| Formula | Symmetry | System | Theory | Remark | Mean electron mass [m_e] |
|---|---|---|---|---|---|
| Th<sub>2</sub>N<sub>2</sub>Se | I4/mmm | lattice fixed to that of Th<sub>2</sub>N<sub>2</sub>Te | DFT-r2SCAN | doubtful | 0.38 |
| NaBi<sub>2</sub>NbO<sub>6</sub> | P4mm | - | DFT (LDA) | - | 0.39 |
| TiSi<sub>2</sub>O<sub>6</sub> | C2 | +2% biaxial strain parallel to (100) | DFT-PBEsol | doubtful | 4.44 |
| InGaAl2O6 | R3 | -1.5% biaxial strain in the (0001) plane | DFT-PBEsol | - | 0.31 |